We ran r2SCAN0 on ZnHgS2 (P-4m2) (remark: doubtful: it includes the strain energy of another functional's geometry) and found that its energy of mixing ΔE_mix (reference states: ZnS and HgS, both in space group F-43m) is 15.17 meV atom⁻¹.